bare anatase-phase TiO₂ (101) substrate, Al atom (bonded to 3 C, and to O of the surface) of intact adsorbed AlEt3, θ = 0.86 nm⁻² / r2SCAN ΔSCF on r2SCAN+rVV10 geometries (remark: its lab check passed, but had no case like this; its calibration, in a metal, may not carry over; at best metastable, as a reacted form is lower) / BE(Al 2p3/2) relative to E_vac of the surface prior to adsorption (single-line experimental calibration): 77.55 eV
gas-phase ligand-exchange reaction WO(CH₃)Cl₃ + Al(CH₃)₃ → WO(CH₃)₂Cl₂ + Al(CH₃)₂Cl / PBE0-D3(BJ) on a saddle from the learned potential OrbMol-v2 (remark: not checked against measurements; DFT didn't confirm this saddle) / electronic energy of the transition structure in step 1 of the 2-step singlet mechanism referenced to the isolated reactants: -34.9 kJ mol⁻¹
the reaction chd* → cyclo[CH2CHCHCHCHCH]* + H* on Ru(0001) precovered with 11.8 H per nm², 1.02 nm² cell, chd: 1,3-cyclohexadiene / optB88-vdW//rev-vdW-DF2 (remark: the same calculation in rev-vdW-DF2 missed its lab check on clean surfaces' barriers) / Ea from the adsorbed reactant: 0.37 eV / transition-state destabilization relative to the clean surface, both energies referenced to the gas (positive = less stable): 0.95 eV
single Mo interstitial in bond-switching amorphous SiO₂ of ordinary density, q = +3, average of the lowest-energy sites of the cells / r2SCAN (remark: this method missed its lab check; the glass is a bond-switching model) / minimum interatomic distance to Mo: 2.05 Å
H interstitial in an amorphous In-Sn mixed oxide (In:Sn = 9:1 by moles of metal), mean over samples / r2SCAN + transition-state theory (remark: a learned potential made the glass; the activation energy is too high, to judge by measurements on In-Ga-Zn oxides) / log10 D (cm²/s) at 100 °C, q = +1: -17.8 / log10 D (cm²/s) at 200 °C, q = +1: -14.5 / log10 D (cm²/s) at 300 °C, q = +1: -12.3 / log10 D (cm²/s) at 400 °C, q = +1: -10.8
beta-Ga2O3 (space group C2/m), In on Ga's site next to interstitial H, charge +1, on the Ga site with 6 O at 1.94 to 2.07 Å, atom: In with 6 O at 2.06 to 2.26 Å, part of the defect / r2SCAN ΔSCF (remark: such values missed their lab check, which had only other elements) / In 3d core-level binding energy shift relative to substitutional In on the Ga site in charge state 0: 0.72 eV / initial-state contribution to the In 3d core-level shift relative to substitutional In on the Ga site in charge state 0: 0.72 eV / final-state relaxation contribution to the In 3d BE shift (reference: In on the Ga sublattice at charge 0): 0.00 eV
HCOO adsorbate on Ir(111) precovered with ethylcyclopentadienyl at an areal density of 1.9 nm⁻², cell cross-section 1.61 nm^2 / r2SCAN+rVV10//rev-vdW-DF2 (remark: the same calculation in rev-vdW-DF2 missed its lab check on clean surfaces; the clean surface's cell may differ in width) / weakening of adsorption relative to the clean surface (positive if weaker): 0.09 eV
the aqueous cleavage of the Si-O bond of Si(OH)3-OSi(OH)2F (a cluster model of SiO2) by F⁻, 3 further explicit waters, etchant at 1 mol/L, associative path / LC-ωPBE-D3(BJ)/SMD//B3LYP-D4 (remark: this method missed its lab check; the change with temperature is unreliable) / log10 of the Eyring rate constant per bond (s⁻¹) at 80 °C and 1 M etchant: 3.1
bare AlN(10-10), etch step *AlCl + Cl2(g) → *AlCl-Cl + Cl (on 1 Al), where Cl is shared with Al (Cl2 splitting its Cl-Cl bond; once the site has reacted with 1 Cl2), 0.93 nm² cell / r2SCAN+rVV10 (remark: the product is barely a minimum) / calculated energy gap Eg of the thin slab with its surface states after reaction, before product desorption: 0.17 eV
Sb in place of one Mo atom 1.4 Å below the Mo(100) surface / r2SCAN+rVV10 on rescaled rev-vdW-DF2 geometries (remark: the same calculation in rev-vdW-DF2 missed its lab check on pure metals) / E_form(Sb_Mo) with respect to SbH₃(g) − 3/2 H₂(g) and solid Mo: -0.77 eV / solute segregation energy (zero at the corresponding site 4.6 Å deep, negative where this site is more stable): -0.45 eV
MgZnSe₂ (space group P4̄m2), W at the Zn position, ordered alloy, under the most favorable growth conditions for the defect, Δμ_W = 0 eV and Δμ_Zn = -0.74 eV relative to the elemental phases / r2SCAN+rVV10 with HSE06 band edges (remark: an unsure finite-size correction; not checked against measurements) / defect formation energy of the +4 charge state for EF at the valence band edge: 1.16 eV / defect formation energy of the +3 charge state for EF at the valence band edge: 0.68 eV
a Si dangling bond (backed by two Ge and one O) near the interface of HfO2/SiO2 on Si0.75Ge0.25(001) strained to Si, 0.4 Å into the Si0.75Ge0.25 from interface 4, the lower (001) face of Si0.75Ge0.25 against SiO2, total charge 0, reaction: Si• + HF → Si-F + H / LC-ωPBE (remark: one path at one site in one model; an end point may not be fully relaxed; not checked against measurements) / ΔE of reaction, isolated reactants to isolated products: -0.47 eV